{"formula": "Cu₂BeBr₄(1 0 0) surface", "sg": "#121", "case": "8.4 Å film", "xc": "sX-LDA", "EA [eV]": 3.28}
{"formula": "HfGeO₄(0 1 0) surface", "sg": "#18", "case": "10.0 Å film", "xc": "MS0", "EA [eV]": 3.22}